crystal	system	functional	remark	initial-state In 1s binding-energy shift (relative to its element's mean in the defect-free film) [eV]	initial-state In 1s binding-energy shift (relative to the same atom without the defect) [eV]
non-crystalline In-Zn oxide of metal composition In:Zn = 5:1	In atom (bonded to 5 O; 2.95 Å from the defect) at an O vacancy holding two H (charge 0; as two H on metals; the missing O was bonded to 2 In and 1 Zn; nearest metals Zn at 1.9 Å, In at 2.2 Å, In at 2.4 Å, Zn at 3.2 Å and In at 3.4 Å)	r²SCAN	not checked against measurements; a learned potential made the glass; the structure isn't a minimum in HSE06; with the core hole its sign may differ	-0.06	0.02
non-crystalline In-Zn oxide of metal composition In:Zn = 2:1	In atom (bonded to 6 O; 2.93 Å from the defect) at an O vacancy holding two H (charge +2; as one H on metal and a hydroxyl; the missing O was bonded to 1 In and 2 Zn; nearest metals Zn at 1.7 Å, In at 2.1 Å, Zn at 2.5 Å, In at 3.4 Å and In at 3.5 Å)	r²SCAN	not checked against measurements; a learned potential made the glass; without the cell's charged background, about 0.2 eV higher per unit of positive charge; with the core hole its sign may differ	0.48	0.31
InGaZnO4 in a low-density amorphous state at 5.53 g/cm³	In atom (with a share of the trapped electrons; neighbours O at 2.11, 2.17, 2.21 and 2.54 Å; nearest metal Zn at 2.73 Å; 1.75 Å from the defect) at an O vacancy with one H 3.2 Å away (charge -1; as H on metal; the missing O was bonded to 3 In and 1 Ga; the metals nearest to the vacant site are Zn at 1.4 Å, In at 1.8 Å, In at 2.3 Å, Ga at 3.0 Å and Ga at 3.5 Å)	r²SCAN	not checked against measurements; a learned potential made the glass; metals trap two of the electrons, and in HSE06 such forms are almost never as stable as charge +1; includes a lasting rearrangement of the glass; without the cell's charged background, about 0.2 eV higher per unit of positive charge; with the core hole its sign may differ	0.30	0.41
amorphous mixed oxide of indium, gallium and zinc in the atomic proportions 10:1:1	In atom (bonded to 5 O; 3.43 Å from the defect) at an O vacancy holding two H (charge +2; as one H on metal and a hydroxyl; the missing O was bonded to 3 In and 1 Ga; nearest metals Ga at 1.8 Å, In at 2.2 Å, In at 2.5 Å, In at 2.8 Å and In at 3.6 Å)	r²SCAN	not checked against measurements; a learned potential made the glass; includes a lasting rearrangement of the glass; without the cell's charged background, about 0.2 eV higher per unit of positive charge; with the core hole its sign may differ	-0.10	0.06
amorphous mixed oxide of indium, gallium and zinc in the atomic proportions 3:2:1	In atom (bonded to 5 O; 3.74 Å from the defect) at an O vacancy holding one H (charge +1; as H on metal; the missing O was bonded to 3 In and 1 Ga; nearest metals In at 2.1 Å, In at 2.3 Å, In at 2.3 Å, Ga at 2.4 Å and Ga at 3.7 Å)	r²SCAN	not checked against measurements; a learned potential made the glass; without the cell's charged background, about 0.2 eV higher per unit of positive charge; with the core hole its sign may differ	-0.13	-0.02
non-crystalline In-Ga oxide of metal composition In:Ga = 2:1	In atom (bonded to 5 O; 3.71 Å from the defect) at interstitial H (charge -1; as H on metal; nearest metals In at 1.9 Å, In at 1.9 Å, Ga at 2.3 Å, In at 3.2 Å and Ga at 3.3 Å)	r²SCAN	not checked against measurements; a learned potential made the glass; usually not the lowest form at this charge; without the cell's charged background, about 0.2 eV higher per unit of positive charge; with the core hole its sign may differ	-0.53	-0.22
non-crystalline In-Ga oxide of metal composition In:Ga = 3:1	In atom (bonded to 6 O; 2.73 Å from the defect) at interstitial H (charge +1; as a hydroxyl; nearest metals Ga at 2.2 Å, In at 2.6 Å, In at 2.6 Å, In at 2.7 Å and In at 2.7 Å)	r²SCAN	not checked against measurements; a learned potential made the glass; without the cell's charged background, about 0.2 eV higher per unit of positive charge; with the core hole its sign may differ	-0.22	0.14